HSE06 predicts that tetragonal ordered MgSe0.5S0.5 (P4/mmm, #123) has a computed band-gap energy of 3.10 eV.
PBE predicts that the (210) surface of ThTe (Pm-3m) has a vacuum work function of 3.37 eV.
r2SCAN gives tetragonal RuAl3Si2 (I4cm, #108) a mass per unit volume of 4.26 g cm⁻³, an E_hull (compound itself excluded from the hull) of 64 meV per atom, a cohesion energy of 4.74 eV per atom and a DOS(E_F) of 0.15 per eV per atom.
HSE06 predicts that orthorhombic Y2AsO2 (Cmce, #64) has a computed band-gap energy of 1.17 eV.
r2SCAN gives the (20-21) surface of Ba2Cu3Si (P6/mmm) a surface energy per unit area of 0.58 J m⁻².
Our DFT code (PBEsol) gives Si: the Si(001) surface with 3 N and 2 O added, structure fd2250 a total energy change from the initial state of -4.64 eV.
r2SCAN predicts that monoclinic LaNiIn (C2/m, #12) has a volume of 22.8 Å³ per atom.
Quantum ESPRESSO (PBE, charged gate) gives F|Si3|H at +1.5% strain with 17×10¹² holes per cm² a Stark-induced change in the band gap of 28 meV and a SiO₂-equivalent thickness of the total gate capacitance of 1.77 nm.
PBE gives hexagonal SrPt2 (P6/mmm, #191) a magnetic moment per atom of 0.00 Bohr magnetons per atom.
r2SCAN predicts that hexagonal Hf3Nb2Ga3(21-31) (P63/mcm, #193) has a surface energy per unit area of 2.31 J m⁻².
Our DFT code (LDA) gives NbN on nitride planes Al·Al·Al·Al·Al·Al·Al·Al·Al·Al·Al on GaN at +0% strain, In in channel plane 2 (remark: planes in order from the GaN) a sheet density of 36.8 10¹²/cm², a ⟨Φ_B⟩ of 1.71 eV, a minimum buckling height of the nitride planes of 0.54 Å, a depth of the 2DEG of 3.37 Å and a subband energy separation of 0.874 eV.
r2SCAN predicts that orthorhombic CsVO2(OH)2 (Fdd2, #43) has an electron self-trapping energy of 1.35 eV, an electron polaron level depth (E_CBM − ε_pol) of 3.38 eV and a V-centered electron polaron level depth of 3.38 eV.
PBEsol gives rhombohedral NaCaSb3O9 (R-3, #148) an average surface energy γ_avg of the Wulff particle of 0.55 J m⁻², an area fraction of the dominant facet family in the Wulff shape of 56 %, an ECS flatness of 4.08, a Wulff shape elongation of 1, a particle sphericity from the Wulff construction of 0.69 and an energy of formation for a particle 5 nanometres in size of -1.760 eV per atom.
r2SCAN predicts that the (103) surface of LaPtGe (I41md) has a surface energy per unit area of 1.23 J m⁻².
Measurements on SrLaAlO4 (tetragonal, I4/mmm) find a density of 5.93 g/cm³. r2SCAN gives orthorhombic SrLaAlO4 (Cmcm, #63) a mass per unit volume of 5.94 g cm⁻³ and a cohesion energy of 6.40 eV per atom.
r2SCAN gives tetragonal PdPtCu (I4mm, #107) a G of 60 GPa and an E-modulus of 165 GPa.
r2SCAN+rVV10 predicts that CdBr2 (R-3m) has a computed band-gap energy of 3.45 eV.
PBE gives orthorhombic CsNi4H2Se2 (Cmmm, #65) a magnetic moment per atom of 0.00 Bohr magnetons per atom.
HSE06 predicts that trigonal Na2PbCl6 (P312, #149) has a computed direct band gap of 2.55 eV.
PBE predicts that CsCl-type LaTe has a maximum local moment m_max of 0.25 μ_B, a magnetization of 0.09 T, an unsigned degree of spin polarisation at E_F of 9 % and an energy advantage of parallel spin alignment over the best alternative arrangement of 15 meV per magnetic atom.
Our DFT code (PBEsol) predicts that MgO: MgO with 1 C and 2 O added, and 2 Mg removed, in charge state −2, structure dc8a06 has a total energy change from the initial state of -1.96 eV.
r2SCAN gives hexagonal AcAlO3 (P63/mmc, #194) a mass per unit volume of 8.50 g cm⁻³, an E_hull (compound itself excluded from the hull) of 44 meV per atom and a cohesion energy of 6.68 eV per atom.
r2SCAN+rVV10 gives Cr3Si-type Ti3Hg(100) a surface energy per unit area of 2.28 J m⁻².
r2SCAN+rVV10 predicts that tetragonal Th3N3Te2 (I4/mmm, #139) has an enthalpy of formation of -1.96 eV per atom.